Compound  Space group  Theory  Absolute local spin moment on Ce including SOC [Bohr magnetons]
SrCeI4  C2/c  r2SCAN+U  1.37